- LiGaHfCl6 (P-31c): r²SCAN+rVV10 m_e* 1.20 m_0
- C12H11BrO4 (P-1): r²SCAN+rVV10 m_e* 3.20 m_0
- potassium europium chromium oxide (KEuCr2O8) (C2/m, no. 12): r2SCAN m_e* 22.00 m_0
- Li6Ho(BO3)3 (P21/c, no. 14): r2SCAN m_e* 0.69 m_0